monoclinic CsRbH₂Br₃Cl [C2] by PET-OMat-S (machine-learned potential) → shear modulus (VRH average) 4.45 GPa, modulus of elasticity (Hill average) 11.53 GPa, highest Γ-point phonon frequency of the simulation cell 1325 cm-1, E_mix (ref. CsRbH₂Cl₄ and CsRbH₂Br₄, both I422) -1.744 meV/atom, Poisson's ratio ν_H in the Hill approximation 0.296, polycrystalline P-wave velocity 2.251 km/s
orthorhombic GdYSc₂O₆ (gadolinium yttrium scandium oxide) [Pmn2₁] by PBEsol → shear modulus (VRH average) 85.50 GPa, modulus of elasticity (Hill average) 220.7 GPa, highest Γ-point phonon frequency of the simulation cell 656.1 cm-1, maximum spin magnetic moment on a single atom 6.847 μ_B, E_mix (ref. GdScO₃ and YScO₃, both Pnma) 0.275 meV/atom, Poisson's ratio ν_H in the Hill approximation 0.291
Pd2Au2Ag3 [C2/m] by EAM (force field) → shear modulus (VRH average) 37.62 GPa, modulus of elasticity (Hill average) 104.0 GPa, Poisson's ratio ν_H in the Hill approximation 0.383, polycrystalline P-wave velocity 3.807 km/s, polycrystalline shear wave velocity 1.659 km/s, Debye temperature from elastic constants 220.7 K
Al2Te3 [R-3] by SevenNet-l3i5 (machine-learned potential) → shear modulus (VRH average) 15.40 GPa, modulus of elasticity (Hill average) 40.31 GPa, second-order elastic constant C11 65.34 GPa, second-order elastic constant C12 31.64 GPa, second-order elastic constant C13 20.84 GPa, second-order elastic constant C33 46.76 GPa